Simulation summary

## Ca3Hf2SnN6 (space group C2/m, no. 12)
WC results
remark: doubtful: it includes the strain energy of another functional's geometry
formation energy referenced to the R-3m phases of CaHfN2 and CaSnN2: 47.13 meV/atom